First-principles data

HSE06 gives TaW₂Ti₄Mo₂ (C2/m) a density of states within about 0.2 eV of the Fermi energy of 0.813 states/eV per atom.

r2SCAN predicts that MgCuZn₂Se₄ (I-42m) (+2% uniaxial deformation along [100]) (remark: doubtful: the average over energy may be far from the value at the Fermi level itself, and can even change the other way) has a density of states within about 0.2 eV of the Fermi energy of 0.646 states/eV per atom.

r2SCAN predicts that Co₂NiAl₅ (I4mm) (+2.4% uniaxial deformation along [100]) has a density of states within about 0.2 eV of the Fermi energy of 0.450 states/eV per atom, an energy relative to the unstrained structure of 2.197 meV/atom and a uniaxial stress (tension positive) of 3.056 GPa.

rSCAN predicts that LaAgZn₂ (Fm-3m) (constrained to the ZrAgZn₂ lattice) has a density of states within about 0.2 eV of the Fermi energy of 0.264 states/eV per atom and an average Fermi velocity of 5.945 10⁵ m/s.